4H-SiC (P6_3mc, no. 186), Sb_C center, 4H phase, 1×10²⁰ cm⁻³ defects on C h sites, charge state +1, without free-carrier scattering, orientationally averaged
functional: HSE06 (partly with r2SCAN force constants) + T-matrix and Boltzmann transport
remark: the same calculation in r2SCAN missed its lab check on dopants that give free carriers; the defect's scattering is probably a little low; from a small supercell, whose images affect the defect strongly
κ_lat(200 K): 219 W/mK
κ_lat(400 K): 119 W/mK
κ_lat(600 K): 85.6 W/mK